Calculated properties

According to r2SCAN, Mg on Hf's site next to interstitial Cu in monoclinic HfO2 (P21/c) (charge -1) (remark: such values missed their lab check) has an average change in oxygen 1s binding energy from its perfect-crystal value for 2 atoms 1.8 Å from the defect center (initial-state approximation) of -0.38 eV, an initial-state O 1s BE shift vs. pristine bulk (one atom, 1.9 Å from defect center) of -0.19 eV, an initial-state O 1s BE shift vs. pristine bulk (one atom, 2.5 Å from defect center) of -0.75 eV, an initial-state O 1s ΔBE referenced to the defect-free host (1 atom, distance to defect center 2.8 Å, algebraic minimum over 2 nonequivalent sites at that distance) of -0.65 eV, an initial-state chemical shift of the oxygen 1s binding energy, referenced to the perfect lattice, for the atom with the higher value of 2 distinct kinds lying 2.8 Å from the centre of the defect of -0.44 eV and an initial-state O 1s BE shift vs. pristine bulk (one atom, 3.0 Å from defect center) of 0.32 eV.